- w-aluminum nitride, N-on-Al antisite (NAl), net spin 1 μB at charge -3 and 0 μB at charge -4, in a metastable form at charge -3: HISS + one-dimensional multiphonon theory with HSE06 coupling (remark: an unsure charge correction; one vibration describes it poorly; other routes probably dominate; the repulsion is overstated; such values missed their lab check badly, and real capture can be far faster) direct multiphonon capture cross-section at 300 K (electron capture at charge -3) 1.6e-22 cm²
- β-gallium oxide (space group C2/m), C dopant on an O site (CO), on the O site with 3 Ga neighbours at a mean 1.87 Å, net spin 1 μB at charge +1 and 0 μB at charge 0: DD-r2SCAN + one-dimensional multiphonon theory with HSE06 coupling (remark: one charge is never the lowest (negative U); the host also self-traps holes; from an extrapolated curve; depends on where the coupling is taken; such values missed their lab check badly, and real capture can be far faster) direct multiphonon capture cross-section at 300 K (hole capture at charge 0) 3e-19 cm²
- 4H-silicon carbide, Ni dopant on a Si site (NiSi), on the hexagonal site of Si, net spin 3 μB at charge -1 and 2 μB at charge -2: HISS + one-dimensional multiphonon theory with HSE06 coupling (remark: from an extrapolated curve; such values missed their lab check badly, and real capture can be far faster) direct multiphonon capture cross-section at 300 K (electron capture at charge -1) 4.4e-21 cm²
- diamond-cubic germanium (space group Fd-3m), substitutional Rh (RhGe), net spin 0 μB at charge +1 and 1 μB at charge 0: HSE06 + one-dimensional multiphonon theory (remark: the carrier changes its orbital on the way; from an extrapolated curve; such values missed their lab check badly, and real capture can be far faster) direct multiphonon capture cross-section at 300 K (hole capture at charge 0) 3.3e-15 cm², direct multiphonon capture cross-section at 150 K (hole capture at charge 0) 1.7e-15 cm², direct multiphonon capture cross-section at 450 K (hole capture at charge 0) 3.6e-15 cm², direct multiphonon capture coefficient at 300 K (hole capture at charge 0) 6.2e-08 cm³/s, activation energy of the capture cross-section near 300 K (hole capture at charge 0) 0.01 eV